- Sc3Cu4Ga4(001) surface in Immm: r2SCAN meta-GGA surface energy per unit area 1.4 J m-2